Calculated properties

We ran DFT (r2SCAN) on V4Co5Sb5 (space group I-4) and found that its theoretical least direct gap with spin-orbit coupling is 1.12 eV.
We ran r2SCAN+rVV10 on Tl2HfI2Br4 (space group C2/m) and found that its theoretical least direct gap with spin-orbit coupling is 2.80 eV.
When the rubidium yttrium scandium telluride Rb₂YScTe₄ (space group P2/m, monoclinic) is calculated with r2SCAN+rVV10, the theoretical least direct gap with spin-orbit coupling is 1.02 eV.
We ran r2SCAN+rVV10 on Sn(OH)Cl3·3H2O (space group P21/c) and found that its theoretical least direct gap with spin-orbit coupling is 3.97 eV.
We ran DFT (r2SCAN) on the yttrium tungsten oxide Y₂W₂O₉ (space group Pbcn, orthorhombic) and found that its theoretical least direct gap with spin-orbit coupling is 2.87 eV.
When the thallium silver mercury chloride TlAgHg₂Cl₈ (space group P1̄, triclinic) is calculated with r2SCAN+rVV10, the theoretical least direct gap with spin-orbit coupling is 1.03 eV.
When CuTlPSe₃ (space group P2₁/c, monoclinic) is calculated with DFT (r2SCAN), the theoretical least direct gap with spin-orbit coupling is 1.64 eV.
When the sodium thallium cadmium fluoride NaTlCdF₆ (space group P4₂nm, tetragonal) is calculated with DFT (r2SCAN), the theoretical least direct gap with spin-orbit coupling is 3.54 eV.
When the bismuth indium aluminum sulfide BiIn₂AlS₆ (space group C2/c, monoclinic) is calculated with r2SCAN+rVV10, the theoretical least direct gap with spin-orbit coupling is 1.64 eV.
When Pb₄B₂O₁₀S (space group P2₁/c, monoclinic) is calculated with DFT (r2SCAN), the theoretical least direct gap with spin-orbit coupling is 3.36 eV. In experiments on it, the band gap is 4.03 eV (monoclinic).
When Tl₄SF₂ (space group Cmcm, orthorhombic) is calculated with r2SCAN+rVV10, the theoretical least direct gap with spin-orbit coupling is 1.07 eV.
When In₃SbS₆ (space group P2₁/m, monoclinic) is calculated with r2SCAN+rVV10, the theoretical least direct gap with spin-orbit coupling is 1.84 eV.
When Tl₃HBr₄ (space group Pmn2₁, orthorhombic) is calculated with r2SCAN+rVV10, the theoretical least direct gap with spin-orbit coupling is 2.65 eV.
When C₁₀H₂₂O₄SeSn₂ (space group P1̄, triclinic) is calculated with r2SCAN+rVV10, the theoretical least direct gap with spin-orbit coupling is 4.03 eV.
We ran DFT (r2SCAN) on ordered KHg₀.₅Zn₀.₅F₃ (space group Fm3̄m, cubic) and found that its theoretical least direct gap with spin-orbit coupling is 2.21 eV.
We ran r2SCAN+rVV10 on Rb2Hg2Te2Se (space group C2/m) and found that its theoretical least direct gap with spin-orbit coupling is 0.81 eV.